{"compound": "orthorhombic ZnCs2S2", "space_group": "Ibam, orthorhombic", "method": "r2SCAN+rVV10", "energy spacing of the two uppermost valence bands [eV]": 0.01}